Computed values

[PBE+D3] trigonal Sn2SiGe3 (P3m1), (11-20) surface plane, 8.4 Å film, hydrogen-capped (remark: doubtful: it includes the strain energy of another functional's geometry): surface formation energy with respect to the bulk and H2 molecules = 0.373 J m⁻²
[DFT (PBE)] trigonal CoCuGa3 (P3m1), (11-20) surface plane, 4.1 Å film: E_vac − E_F = 4.4 eV
[PET-OMAD-S (machine-learned potential)] TiNbGe2 (Cmmm): shear modulus (VRH average) = 43.24 GPa, polycrystalline Young's modulus (Hill) = 117.3 GPa
[DFT (PBE)] tetragonal VMoCo2Si2 (P-4m2): average volume per atom = 14 Å3/atom
[rev-vdW-DF2] tetragonal PbSnO2 (P4mm), freestanding sheet, 3 layers (remark: doubtful): EA = 5.6 eV
[DFT (r2SCAN)] half-Heusler ScNiSb: lattice parameter a = 6.084 Å; vs lab value: a = 6.065 Å (MgAgAs type (half-Heusler))
[DFT (r2SCAN)] monoclinic SnGe2SiO8 (Pm): hole effective mass m_h* harmonically averaged over directions = 1.369 m_e
[MACE-MPA-0 (machine-learned potential)] tetragonal Ga2AlBi3 (I-4m2): bulk modulus K = 45 GPa
[HSEsol] TaNb2N3, (10-10) film, about 7 Å thick ({11-20} on the underlying hexagonal axes), with As for the outermost N: computed band gap = 0.0 eV
[DFT (PBE)] tetragonal Ti2RuAl (P4/mmm) (remark: doubtful: it includes the strain energy of another functional's geometry): E_f = -0.5 eV/atom
[DFT (PBEsol)] monoclinic ordered Hf0.5Ti0.5O2 (P21/m), N at the O position (next to 1 Ti), 1 in 32: ΔE_sub = 5.1 eV
[r2SCAN+D3(BJ)-ATM] trigonal ordered GaAs0.5Sb0.5 (P3m1), (11-20) surface plane, 4.2 Å film: EA = 3.7 eV